| formula | case | theory | remark | result |
|---|---|---|---|---|
| Si(100)-(2×1):F with one F on each dimer atom | etch step (*Si)2(*SiF)GeF + HF(g) → (*Si)2GeF2 + *SiHF (HF breaking the Ge-Si dimer bond; Ge in place of the reacting Si atom), A = 1.18 nm² per surface cell | r2SCAN+rVV10 | not checked against measurements | adsorption energy before reaction (negative if bound) -0.48 eV; reaction energy (from the separated reactants to the product) -0.81 eV |
| pseudomorphic Si0.5Ge0.5(001)-2×1 on the Si lattice (−2.0% strain), with co-adsorbed H on sites surrounding the reaction site | reaction SiHCl3(g) → SiHCl2* + Cl* (dissociative adsorption; SiHCl2 goes to the Ge atom and Cl to the Si atom) at the two atoms of one dimer (bare Si and bare Ge), lateral cell area of 2.36 nm² | rev-vdW-DF2//r2SCAN+rVV10 | not checked against measurements; one random arrangement of the alloy | adsorption energy before reaction (negative if bound) -0.41 eV; reaction energy (from the separated reactants to the product) -1.86 eV |
| H-terminated 4H-SiC(11-20) | reaction SiH2(g) + H* → SiH3* (insertion in a surface bond) at a surface Si atom, lateral cell area of 1.07 nm² | r2SCAN+rVV10 | not checked against measurements; a structure isn't fully relaxed | adsorption energy before reaction (negative if bound) -1.06 eV; reaction energy (from the separated reactants to the product) -2.64 eV |
| hydroxylated α-Al2O3(0001), with 15.3 bridging OH per nm² | reaction O-H* + Ir(acac)3 → O-Ir(acac)2* + Hacac (first ligand exchange), 1.37 nm² cell | RPBE//r2SCAN+rVV10 | not checked against measurements; a structure isn't fully relaxed | adsorption energy before reaction (negative if bound) 2.15 eV; reaction energy (from the separated reactants to the separated products) 3.04 eV; reaction energy (from the separated reactants to the separated products, at the best site found) 2.50 eV; reaction energy (from the separated reactants to the adsorbed products, before desorption) 3.41 eV |